Simulation summary

* a-La2Si2O7, phosphorus on the lanthanum site, mean over sites, Fermi level at the valence band's top, against black P and double hcp La: r²SCAN (remark: the same calculation in HSE06 failed its lab check; a learned potential made the glass) defect formation energy E_f in the +2 charge state 0.94 eV, defect formation energy E_f in the +1 charge state 4.33 eV, defect formation energy E_f in the 0 charge state 5.63 eV, defect formation energy E_f in the -1 charge state 9.47 eV